Relaxed structures from a DFT study of a Si vacancy near the interface of SiO2 on Si(001) (model 3)

They can include metastable forms and reference structures, such as a clean host or a free molecule. Learned potentials proposed many of the starting structures, and made any amorphous part.

A periodic cell (H6O69Si132, charge -1, net moment 1 μB), relaxed in r2SCAN:
207
Lattice="10.8886 0 0 0 10.8886 0 0.5359 0.1607 30.0152" pbc="T T T"
O 2.823 8.199 0.138
O 8.326 2.711 0.239
Si 4.394 4.088 0.639
Si 1.674 7.111 0.612
Si 3.947 9.318 0.612
Si 1.292 1.275 0.695
Si 9.152 9.084 0.731
Si 7.26 1.567 0.774
Si 9.438 3.771 0.848
Si 7.456 7.377 0.753
Si 2.82 5.407 1.839
Si 5.582 8.209 1.926
Si 2.843 0.04 1.951
Si 8.32 5.52 1.957
Si 0.097 8.207 1.967
Si 5.676 2.762 2.054
Si 8.311 10.838 2.076
Si 0.052 2.603 2.165
Si 4.221 6.766 3.243
Si 4.227 1.385 3.32
Si 1.485 4.087 3.304
Si 1.459 9.578 3.329
Si 6.979 4.169 3.384
Si 9.711 6.79 3.364
Si 6.841 9.569 3.387
Si 9.631 1.26 3.504
Si 2.849 8.157 4.611
Si 5.53 0.04 4.745
Si 2.852 2.744 4.674
Si 8.29 2.738 4.734
Si 0.158 5.431 4.717
Si 5.553 5.476 4.702
Si 8.272 8.169 4.669
Si 0.143 10.848 4.802
Si 4.201 4.106 6.05
Si 1.51 6.822 6.037
Si 4.167 9.521 6.037
Si 1.495 1.386 6.068
Si 6.907 1.399 6.083
Si 9.675 4.076 6.073
Si 6.919 6.83 6.061
Si 9.617 9.498 6.083
Si 11.017 2.722 7.442
Si 5.552 2.758 7.42
Si 8.289 5.443 7.393
Si 2.851 5.469 7.417
Si 11.001 8.148 7.402
Si 5.545 8.192 7.412
Si 2.827 10.892 7.407
Si 8.272 10.902 7.421
Si 4.183 1.388 8.742
Si 9.634 1.362 8.795
Si 1.494 4.097 8.773
Si 6.933 4.102 8.773
Si 4.197 6.836 8.794
Si 9.649 6.787 8.756
Si 1.444 9.54 8.754
Si 6.892 9.559 8.779
Si 5.52 0.06 10.111
Si 2.855 2.738 10.128
Si 8.268 2.729 10.15
Si 11.008 5.435 10.117
Si 5.583 5.469 10.125
Si 2.795 8.205 10.128
Si 8.271 8.157 10.079
Si 10.992 10.882 10.145
Si 1.484 1.376 11.474
Si 6.856 1.397 11.507
Si 4.237 4.102 11.477
Si 9.664 4.08 11.488
Si 1.459 6.801 11.48
Si 6.938 6.829 11.49
Si 9.605 9.49 11.457
Si 4.127 9.627 11.46
Si 5.514 8.261 12.718
Si 11.035 2.717 12.831
Si 8.314 5.443 12.845
Si 2.885 5.471 12.801
Si 10.914 8.093 12.83
Si 8.193 10.835 12.761
Si 2.802 0.072 12.916
Si 5.555 2.797 12.93
Si 9.545 1.332 14.024
Si 4.251 6.904 14.105
Si 1.385 9.474 14.116
Si 1.522 4.13 14.155
Si 6.816 9.529 14.175
Si 4.161 1.476 14.323
Si 6.972 4.162 14.282
Si 9.592 6.773 14.307
Si 10.696 10.671 15.355
Si 8.432 2.74 15.513
Si 5.96 5.985 15.485
Si 2.796 8.182 15.462
Si 11.027 5.343 15.573
Si 7.82 7.861 15.554
Si 5.549 10.969 15.592
Si 3.048 3.116 15.674
O 0.766 0.739 16.27
Si 7.236 1.22 16.849
Si 4.335 4.828 16.819
Si 1.736 6.577 16.817
Si 9.072 9.542 16.808
Si 4.076 9.594 16.802
Si 9.954 3.786 16.965
O 2.239 2.638 17.051
Si 0.682 2.095 17.184
O 8.198 10.842 17.335
O 3.047 5.714 17.354
H 3.194 10.445 17.658
O 5.042 4.117 18.102
O 0.987 7.205 18.133
O 9.847 8.944 18.124
O 6.766 2.095 18.163
Si 5.585 8.616 18.33
O 0.396 1.41 18.637
Si 6.294 3.47 18.889
O 9.426 6.489 18.948
Si 10.523 7.675 18.88
O 7.443 4.599 19.071
O 5.937 9.964 19.223
O 5.001 7.515 19.417
Si 8.755 5.261 19.789
Si 10.906 1.292 20.172
H 9.729 4.25 20.173
O 5.766 3.055 20.357
O 10.99 8.164 20.361
O 9.299 1.204 20.488
O 0.653 10.788 20.74
Si 5.649 10.4 20.754
O 4.584 0.716 20.873
O 0.6 2.594 20.903
Si 4.777 7.567 21.026
O 3.221 2.908 21.083
O 8.259 6 21.17
Si 4.685 2.285 21.265
Si 10.877 9.441 21.34
O 3.246 7.147 21.367
O 7.012 10.961 21.397
O 1.644 4.956 21.467
O 5.075 9.088 21.527
Si 8.58 0.284 21.615
O 9.3 9.722 21.621
Si 1.78 3.335 21.684
O 5.761 6.544 21.783
Si 7.164 5.972 22.335
Si 2.478 6.067 22.288
O 0.718 9.145 22.749
O 5.215 2.444 22.793
O 6.999 4.442 22.847
O 8.771 0.988 23.058
O 3.605 5.243 23.12
O 1.578 2.874 23.215
O 1.536 6.768 23.394
O 7.612 6.921 23.578
Si 6.169 3.365 23.713
H 1.994 3.363 23.932
Si 0.695 8.039 23.916
O 10.078 7.574 24.226
Si 8.143 1.14 24.528
O 7.152 2.413 24.571
Si 3.948 5.088 24.679
O 5.267 4.18 24.781
Si 8.645 7.144 24.795
O 7.329 10.672 24.922
O 2.68 4.301 25.329
O 4.161 6.538 25.337
O 1.336 8.633 25.265
O 9.377 1.412 25.539
O 8.781 5.722 25.573
O 8.111 8.304 25.81
O 5.56 8.767 25.754
H 2.849 10.584 25.825
Si 7.005 9.484 25.974
O 0.775 2.7 26.206
Si 4.613 7.634 26.435
Si 2.171 9.419 26.404
Si 2.055 3.58 26.635
Si 10.186 2.203 26.681
O 3.291 8.382 27
O 9.363 3.55 27.073
Si 9.005 5.133 27.058
O 3.183 2.622 27.274
O 6.995 10.172 27.447
O 5.357 4.141 27.453
O 5.428 6.82 27.588
O 1.153 9.932 27.559
O 5.405 1.428 27.73
O 1.692 4.756 27.67
O 10.226 5.99 27.719
O 10.394 1.146 27.895
O 7.646 5.355 27.896
Si 4.61 2.807 28.005
Si 6.06 5.434 28.149
Si 6.181 0.217 28.49
Si 0.615 5.515 28.598
Si 11.063 10.718 28.578
O 9.946 9.692 29.161
O 1.389 6.744 29.297
H 7.704 7.318 29.333
O 5.113 10.174 29.278
O 7.223 0.924 29.489
O 4.411 3.095 29.59
H 2.318 2.357 29.679
O 10.942 4.445 29.655
O 5.783 5.338 29.747
O 0.975 0.284 29.904

A periodic cell (H6O69Si132, charge -1, net moment 1 μB), relaxed in r2SCAN:
207
Lattice="10.8886 0 0 0 10.8886 0 0.5359 0.1607 30.0152" pbc="T T T"
O 8.299 2.72 0.24
O 2.797 8.205 0.151
Si 1.648 7.114 0.619
Si 3.913 9.329 0.631
Si 1.277 1.274 0.709
Si 4.376 4.108 0.655
Si 9.131 9.1 0.743
Si 7.231 1.579 0.779
Si 9.418 3.776 0.845
Si 7.438 7.385 0.761
Si 2.796 5.416 1.853
Si 5.561 8.217 1.932
Si 2.818 0.043 1.978
Si 8.306 5.527 1.964
Si 0.076 8.215 1.975
Si 5.657 2.775 2.067
Si 8.283 10.851 2.085
Si 10.913 2.603 2.169
Si 4.21 1.392 3.337
Si 1.462 4.085 3.313
Si 4.202 6.773 3.254
Si 1.437 9.579 3.349
Si 6.965 4.177 3.397
Si 9.694 6.797 3.374
Si 6.821 9.574 3.397
Si 9.607 1.268 3.516
Si 2.834 8.16 4.63
Si 2.832 2.748 4.687
Si 0.139 5.434 4.728
Si 5.535 5.481 4.712
Si 8.256 8.176 4.679
Si 5.515 0.044 4.762
Si 8.272 2.746 4.751
Si 0.121 10.854 4.814
Si 1.478 1.387 6.082
Si 6.894 1.403 6.101
Si 4.184 4.109 6.063
Si 9.656 4.083 6.092
Si 1.496 6.821 6.052
Si 6.903 6.835 6.067
Si 4.157 9.521 6.057
Si 9.603 9.504 6.099
Si 5.536 2.762 7.436
Si 2.837 5.469 7.435
Si 8.267 5.453 7.409
Si 5.539 8.189 7.433
Si 10.989 8.151 7.417
Si 2.814 10.893 7.42
Si 8.261 10.908 7.44
Si 11.003 2.726 7.456
Si 4.174 1.382 8.756
Si 9.624 1.369 8.816
Si 1.479 4.096 8.791
Si 6.911 4.111 8.791
Si 4.19 6.829 8.814
Si 9.631 6.797 8.77
Si 1.442 9.535 8.772
Si 6.891 9.557 8.798
Si 2.847 2.733 10.14
Si 10.988 5.442 10.125
Si 2.802 8.202 10.15
Si 8.271 8.166 10.113
Si 5.512 10.938 10.125
Si 8.25 2.742 10.162
Si 5.564 5.463 10.165
Si 10.992 10.882 10.156
Si 1.493 1.361 11.487
Si 6.842 1.399 11.508
Si 4.215 4.076 11.518
Si 9.633 4.109 11.502
Si 1.454 6.793 11.483
Si 6.918 6.844 11.514
Si 9.625 9.499 11.492
Si 4.146 9.609 11.495
Si 11.02 2.722 12.796
Si 2.86 5.465 12.823
Si 5.521 8.254 12.794
Si 8.183 10.845 12.764
Si 8.284 5.473 12.875
Si 10.96 8.104 12.86
Si 2.817 10.942 12.939
Si 5.53 2.748 12.968
Si 9.572 1.328 14
Si 1.504 4.082 14.149
Si 4.238 6.857 14.147
Si 1.453 9.457 14.179
Si 6.873 9.54 14.223
Si 6.893 4.194 14.274
Si 9.568 6.846 14.308
Si 4.158 1.401 14.401
Si 10.774 10.724 15.343
Si 8.352 2.73 15.42
Si 11.041 5.422 15.501
Si 5.873 5.924 15.551
Si 7.965 8.011 15.639
Si 2.893 8.183 15.568
Si 2.998 3.049 15.686
Si 5.59 10.905 15.702
O 0.894 0.828 16.183
Si 10.029 3.713 16.732
Si 4.219 4.761 16.732
Si 1.719 6.581 16.821
Si 9.199 9.702 16.787
Si 7.26 1.268 16.87
Si 4.484 9.245 16.987
O 2.253 2.649 17.145
Si 0.734 2.058 17.22
O 2.967 5.653 17.355
O 8.287 10.964 17.366
O 4.868 3.97 18.004
H 3.692 9.95 18.048
O 6.873 2.244 18.146
H 9.519 4.149 18.055
O 0.861 7.109 18.113
O 9.992 9.126 18.115
O 11.156 1.37 18.608
O 7.217 4.911 18.746
Si 5.894 8.14 18.67
Si 6.232 3.607 18.763
O 9.181 6.722 18.791
Si 10.449 7.743 18.821
Si 7.632 6.429 19.223
O 6.248 9.597 19.422
O 4.795 7.415 19.688
Si 10.869 1.226 20.174
O 5.813 3.27 20.285
O 10.926 8.092 20.335
O 9.277 1.145 20.548
O 4.812 0.813 20.559
O 0.633 10.715 20.697
Si 5.702 10.362 20.75
O 0.627 2.526 20.856
O 7.675 6.399 20.87
O 3.256 2.872 20.964
Si 4.771 2.348 21.102
Si 4.516 7.693 21.256
Si 10.87 9.366 21.32
O 1.608 4.885 21.467
Si 1.826 3.264 21.624
O 2.993 7.249 21.566
O 4.802 9.269 21.564
O 9.302 9.647 21.636
O 7.002 10.88 21.557
Si 8.584 0.206 21.684
O 5.486 6.806 22.202
Si 6.97 6.177 22.303
Si 2.318 6.02 22.37
O 5.272 2.485 22.647
O 6.937 4.603 22.711
O 0.749 9.052 22.7
O 8.845 0.881 23.126
O 1.692 2.744 23.146
O 3.494 5.217 23.143
O 1.321 6.623 23.49
O 7.726 6.992 23.48
Si 6.19 3.447 23.571
H 2.107 3.22 23.871
Si 0.677 8.036 23.945
O 7.217 2.511 24.395
O 10.054 7.754 24.376
Si 8.108 1.169 24.523
O 5.283 4.2 24.687
Si 3.931 5.069 24.678
Si 8.612 7.222 24.802
O 7.197 10.768 24.946
O 1.445 8.678 25.198
O 2.712 4.223 25.341
O 4.119 6.516 25.356
O 9.287 1.43 25.597
O 8.736 5.796 25.577
O 5.455 8.804 25.741
O 7.985 8.356 25.785
H 2.89 10.618 25.927
Si 6.893 9.54 25.965
O 0.735 2.692 26.186
Si 4.558 7.637 26.439
Si 2.171 9.44 26.421
Si 2.01 3.571 26.638
Si 10.145 2.228 26.695
O 3.241 8.364 27.043
O 9.352 3.6 27.06
Si 8.963 5.176 27.053
O 3.102 2.619 27.349
O 5.264 4.172 27.441
O 1.079 9.93 27.518
O 6.91 10.187 27.455
O 1.615 4.787 27.613
O 5.405 6.846 27.583
O 5.364 1.461 27.734
O 10.165 6.034 27.749
O 10.37 1.181 27.918
O 7.589 5.345 27.877
Si 4.552 2.827 28.025
Si 6.008 5.447 28.14
Si 6.125 0.245 28.503
Si 0.571 5.532 28.591
Si 11.039 10.736 28.573
O 9.922 9.723 29.177
O 1.368 6.74 29.302
H 7.689 7.318 29.341
O 5.055 10.215 29.301
O 7.185 0.942 29.493
O 4.399 3.108 29.613
O 10.918 4.443 29.643
H 2.317 2.383 29.727
O 5.747 5.354 29.741
O 1.001 0.285 29.872

A periodic cell (H6O69Si132, charge -1, net moment 1 μB), relaxed in r2SCAN:
207
Lattice="10.8886 0 0 0 10.8886 0 0.5359 0.1607 30.0152" pbc="T T T"
O 8.319 2.727 0.248
O 2.821 8.218 0.15
Si 4.389 4.085 0.637
Si 1.683 7.12 0.626
Si 3.939 9.34 0.626
Si 1.281 1.28 0.693
Si 9.152 9.084 0.731
Si 7.255 1.579 0.781
Si 7.446 7.384 0.757
Si 9.427 3.778 0.884
Si 2.818 5.409 1.841
Si 5.573 8.22 1.932
Si 2.825 0.053 1.964
Si 8.3 5.531 1.973
Si 0.089 8.209 1.972
Si 5.661 2.762 2.058
Si 8.306 10.844 2.072
Si 10.925 2.592 2.182
Si 4.205 6.774 3.247
Si 4.209 1.398 3.331
Si 1.47 4.094 3.305
Si 1.438 9.589 3.335
Si 6.951 4.178 3.391
Si 9.693 6.804 3.373
Si 6.832 9.584 3.388
Si 9.609 1.261 3.519
Si 2.827 8.166 4.611
Si 5.516 0.051 4.749
Si 8.265 2.748 4.737
Si 2.835 2.76 4.681
Si 0.139 5.441 4.717
Si 5.525 5.481 4.71
Si 8.256 8.187 4.676
Si 0.123 10.855 4.814
Si 1.485 6.837 6.041
Si 4.146 9.532 6.031
Si 1.474 1.404 6.068
Si 6.885 1.414 6.093
Si 4.173 4.118 6.071
Si 9.646 4.094 6.07
Si 6.888 6.847 6.05
Si 9.596 9.514 6.101
Si 10.991 2.742 7.435
Si 5.528 2.766 7.439
Si 2.819 5.49 7.429
Si 8.251 5.466 7.381
Si 5.515 8.202 7.407
Si 10.979 8.161 7.417
Si 2.81 10.906 7.397
Si 8.246 10.921 7.436
Si 4.16 1.378 8.754
Si 9.61 1.398 8.797
Si 1.448 4.122 8.774
Si 6.898 4.139 8.775
Si 9.597 6.809 8.751
Si 4.164 6.861 8.805
Si 1.433 9.566 8.754
Si 6.855 9.566 8.774
Si 2.827 2.757 10.1
Si 8.243 2.777 10.142
Si 5.544 5.498 10.14
Si 10.933 5.452 10.111
Si 2.775 8.24 10.149
Si 8.22 8.174 10.085
Si 5.492 10.926 10.134
Si 10.98 10.913 10.132
Si 1.376 6.843 11.438
Si 9.575 9.529 11.422
Si 1.476 1.408 11.459
Si 6.826 1.435 11.461
Si 4.201 4.096 11.464
Si 9.589 4.139 11.529
Si 6.901 6.847 11.521
Si 4.122 9.607 11.54
Si 2.794 5.484 12.714
Si 8.197 10.912 12.707
Si 11.01 2.757 12.799
Si 10.847 8.136 12.817
Si 2.798 0.135 12.927
Si 5.562 2.815 12.908
Si 8.178 5.441 12.932
Si 5.508 8.218 12.851
Si 9.553 1.38 14.013
Si 1.48 4.17 14.121
Si 4.069 6.843 14.104
Si 1.319 9.558 14.053
Si 6.843 9.667 14.15
Si 4.156 1.555 14.342
Si 9.492 6.847 14.31
Si 6.709 4.283 14.371
Si 8.302 2.805 15.372
Si 2.717 8.283 15.374
Si 10.765 10.803 15.38
Si 11.027 5.485 15.515
Si 5.57 0.163 15.617
Si 3.111 3.313 15.625
Si 7.936 8.176 15.605
O 0.954 0.861 16.195
Si 4.457 5.223 16.504
Si 5.895 7.37 16.638
Si 4.432 9.258 16.604
Si 10.04 3.718 16.688
Si 1.747 6.686 16.765
Si 7.269 1.34 16.859
Si 9.194 9.765 16.867
O 2.342 2.817 17.045
Si 0.85 2.149 17.177
O 3.076 5.844 17.246
O 8.285 0.15 17.403
O 5.217 4.346 17.676
H 9.554 4.133 18.025
H 3.929 9.566 17.975
O 6.861 2.306 18.133
O 0.959 7.244 18.082
O 9.92 9.106 18.194
O 0.468 1.49 18.618
Si 6.285 3.722 18.698
Si 6.274 7.832 18.879
Si 10.569 7.783 18.888
O 7.429 4.846 19.012
O 9.43 6.631 19.014
O 6.351 9.453 19.315
Si 7.936 6.302 19.589
O 4.93 7.285 19.677
O 5.553 3.351 20.091
Si 10.943 1.291 20.153
O 11.139 8.191 20.35
O 4.923 0.753 20.378
O 9.339 1.128 20.444
Si 5.8 10.291 20.608
O 0.741 10.812 20.729
O 0.559 2.604 20.92
Si 4.752 2.268 20.975
O 3.188 2.649 20.981
O 8.064 6.185 21.218
Si 4.638 7.635 21.224
Si 11.005 9.447 21.346
O 1.742 4.872 21.42
O 7.088 10.825 21.419
O 4.912 9.223 21.471
Si 8.652 0.205 21.598
Si 1.835 3.249 21.646
O 3.107 7.241 21.55
O 9.418 9.67 21.61
O 5.634 6.757 22.145
Si 2.404 6.021 22.337
O 5.353 2.386 22.487
Si 7.061 6.085 22.476
O 0.833 9.119 22.754
O 6.914 4.523 22.87
O 8.85 0.91 23.039
O 3.563 5.233 23.147
O 1.697 2.804 23.19
O 1.361 6.63 23.409
Si 6.137 3.292 23.574
O 7.626 6.946 23.718
H 1.998 3.359 23.914
Si 0.705 8.016 23.923
O 10.06 7.715 24.276
O 7.141 2.349 24.416
Si 8.161 1.102 24.479
O 5.139 3.931 24.683
Si 3.947 5.009 24.683
Si 8.688 7.179 24.895
O 7.37 10.634 24.923
O 1.428 8.563 25.248
O 2.631 4.331 25.351
O 4.303 6.427 25.358
O 9.353 1.446 25.515
O 8.886 5.737 25.616
O 5.591 8.738 25.743
O 8.139 8.3 25.941
H 2.902 10.532 25.856
Si 7.021 9.477 26.004
O 0.778 2.675 26.193
Si 4.673 7.584 26.43
Si 2.219 9.359 26.41
Si 2.041 3.567 26.645
Si 10.189 2.184 26.67
O 3.332 8.304 26.987
O 9.399 3.537 27.107
Si 9.045 5.12 27.097
O 3.19 2.616 27.252
O 5.354 4.163 27.429
O 1.174 9.867 27.548
O 6.972 10.189 27.46
O 5.489 6.832 27.618
O 5.417 1.452 27.72
O 1.679 4.711 27.712
O 10.403 1.089 27.848
O 10.238 5.987 27.788
O 7.667 5.323 27.901
Si 4.612 2.824 27.986
Si 6.085 5.426 28.158
Si 6.169 0.24 28.499
Si 0.634 5.505 28.645
Si 11.088 10.682 28.555
O 9.967 9.675 29.16
O 1.424 6.744 29.301
H 7.693 7.321 29.337
O 5.094 10.213 29.293
O 7.22 0.942 29.492
O 4.405 3.112 29.569
H 2.313 2.389 29.704
O 10.966 4.458 29.725
O 5.803 5.321 29.753
O 1.008 0.285 29.862

A periodic cell (H6O69Si132), relaxed in r2SCAN:
207
Lattice="10.8886 0 0 0 10.8886 0 0.5359 0.1607 30.0152" pbc="T T T"
O 8.317 2.72 0.243
O 2.818 8.208 0.158
Si 4.381 4.093 0.646
Si 1.673 7.117 0.627
Si 3.939 9.329 0.627
Si 1.295 1.261 0.699
Si 9.147 9.09 0.734
Si 7.251 1.576 0.775
Si 9.437 3.773 0.85
Si 7.449 7.383 0.755
Si 2.81 5.409 1.851
Si 5.575 8.212 1.93
Si 2.839 0.044 1.972
Si 8.314 5.524 1.955
Si 0.087 8.212 1.974
Si 5.666 2.767 2.058
Si 8.299 10.843 2.078
Si 0.041 2.592 2.164
Si 4.21 6.771 3.248
Si 4.22 1.392 3.332
Si 1.468 4.083 3.305
Si 1.445 9.583 3.337
Si 6.968 4.177 3.384
Si 9.698 6.795 3.367
Si 6.83 9.573 3.39
Si 9.616 1.263 3.509
Si 2.834 8.16 4.616
Si 2.836 2.747 4.677
Si 8.273 2.744 4.735
Si 0.139 5.43 4.716
Si 5.54 5.48 4.704
Si 8.257 8.172 4.67
Si 5.518 0.041 4.752
Si 0.126 10.851 4.807
Si 4.184 4.112 6.049
Si 1.491 6.823 6.035
Si 4.15 9.523 6.042
Si 1.477 1.389 6.07
Si 6.891 1.405 6.085
Si 9.652 4.082 6.077
Si 6.902 6.835 6.063
Si 9.598 9.501 6.085
Si 10.995 2.724 7.439
Si 5.531 2.762 7.419
Si 8.265 5.448 7.4
Si 2.831 5.471 7.414
Si 10.98 8.148 7.4
Si 5.526 8.191 7.417
Si 2.807 10.894 7.409
Si 8.252 10.905 7.42
Si 4.163 1.392 8.74
Si 9.612 1.366 8.791
Si 1.471 4.1 8.766
Si 6.902 4.107 8.778
Si 4.172 6.832 8.796
Si 9.624 6.797 8.758
Si 1.421 9.539 8.751
Si 6.871 9.565 8.778
Si 5.495 0.061 10.11
Si 2.828 2.74 10.121
Si 8.239 2.729 10.142
Si 10.986 5.439 10.108
Si 5.547 5.464 10.138
Si 2.773 8.205 10.125
Si 8.244 8.166 10.082
Si 10.969 10.882 10.137
Si 1.465 1.371 11.461
Si 6.83 1.398 11.505
Si 4.196 4.089 11.495
Si 9.63 4.092 11.466
Si 1.435 6.8 11.473
Si 6.896 6.844 11.484
Si 9.583 9.501 11.46
Si 4.102 9.628 11.456
Si 5.479 8.272 12.731
Si 11.004 2.721 12.79
Si 2.855 5.48 12.814
Si 8.274 5.452 12.815
Si 10.905 8.104 12.82
Si 8.162 10.839 12.767
Si 5.509 2.763 12.942
Si 2.776 10.956 12.912
Si 9.54 1.341 14.003
Si 1.489 4.103 14.13
Si 4.205 6.926 14.126
Si 1.371 9.48 14.123
Si 6.902 4.196 14.239
Si 6.786 9.54 14.193
Si 9.542 6.8 14.263
Si 4.133 1.417 14.362
Si 10.669 10.675 15.335
Si 8.311 2.718 15.43
Si 11.011 5.406 15.499
Si 5.91 5.984 15.489
Si 7.815 7.874 15.538
Si 2.774 8.219 15.513
Si 3.004 3.081 15.648
Si 5.509 10.908 15.691
O 0.76 0.677 16.306
Si 10.013 3.681 16.716
Si 4.241 4.821 16.756
Si 1.678 6.593 16.803
Si 9.046 9.603 16.789
Si 7.187 1.249 16.86
Si 4.234 9.355 16.968
O 2.236 2.594 17.058
Si 0.711 2.02 17.211
O 2.966 5.703 17.327
O 8.182 10.903 17.338
O 5.152 8.148 17.691
O 4.872 4.049 18.04
H 9.528 4.117 18.047
H 3.495 10.071 18.046
O 6.799 2.221 18.136
O 0.846 7.131 18.104
O 9.896 9.072 18.083
O 11.171 1.475 18.662
Si 6.216 3.589 18.8
O 7.241 4.862 18.803
O 9.19 6.677 18.819
Si 10.428 7.734 18.832
Si 5.896 8.003 19.151
Si 7.696 6.331 19.381
O 6.28 9.583 19.541
Si 10.865 1.285 20.218
O 5.789 3.248 20.311
O 10.916 8.137 20.321
O 4.8 0.794 20.604
O 9.268 1.198 20.568
O 0.618 10.753 20.692
O 0.612 2.566 20.931
Si 5.724 10.382 20.862
O 3.248 2.845 21.001
O 7.883 6.212 20.999
Si 4.76 2.328 21.155
Si 4.715 7.697 21.197
Si 10.853 9.407 21.319
O 3.185 7.159 21.36
O 1.671 4.909 21.462
O 9.281 9.684 21.621
O 7.01 10.967 21.633
Si 8.599 0.26 21.721
Si 1.836 3.29 21.673
O 4.861 9.267 21.688
O 5.627 6.766 22.171
Si 2.46 6.045 22.296
Si 7.08 6.099 22.397
O 5.281 2.457 22.685
O 0.728 9.101 22.696
O 6.978 4.542 22.827
O 3.594 5.228 23.117
O 8.909 0.917 23.158
O 1.708 2.797 23.199
O 1.514 6.738 23.402
O 7.8 6.965 23.55
Si 6.191 3.388 23.65
H 2.073 3.31 23.927
Si 0.76 8.065 23.928
O 10.174 7.651 24.391
O 7.205 2.441 24.471
Si 8.161 1.143 24.566
O 5.257 4.132 24.742
Si 3.953 5.069 24.676
Si 8.717 7.185 24.854
O 7.296 10.706 24.949
O 1.512 8.739 25.172
O 2.681 4.29 25.324
O 4.184 6.511 25.346
O 9.332 1.421 25.637
O 8.797 5.751 25.614
O 5.558 8.758 25.742
O 8.11 8.335 25.832
Si 6.987 9.498 25.988
H 2.954 10.65 25.97
O 0.766 2.704 26.201
Si 4.623 7.623 26.437
Si 2.236 9.456 26.425
Si 2.043 3.588 26.634
Si 10.192 2.22 26.732
O 3.307 8.368 27.02
O 9.388 3.576 27.124
Si 9.009 5.153 27.098
O 3.165 2.634 27.288
O 5.341 4.154 27.453
O 1.133 9.908 27.531
O 6.963 10.171 27.466
O 5.444 6.828 27.595
O 5.395 1.443 27.732
O 1.669 4.775 27.652
O 10.212 6.024 27.772
O 10.438 1.169 27.944
O 7.64 5.348 27.922
Si 4.596 2.819 28.009
Si 6.054 5.437 28.16
Si 6.161 0.231 28.5
Si 0.616 5.526 28.613
Si 11.085 10.707 28.582
O 9.952 9.7 29.169
O 1.402 6.746 29.31
H 7.689 7.328 29.336
O 5.089 10.202 29.298
O 7.213 0.935 29.492
O 4.401 3.103 29.595
H 2.312 2.355 29.69
O 10.959 4.445 29.672
O 5.768 5.345 29.758
O 1.029 0.238 29.902
